DFT results

[PBEsol on HSE06 geometries] α-alumina, Ir-on-Al substitution (Ir_{Al}), defect charge +3, electron spin 3/2, point symmetry ~C3: net spin on all the Al atoms = 0.06 electrons, net spin on all the Ir atoms = 1.34 electrons, net spin on all the O atoms = 1.60 electrons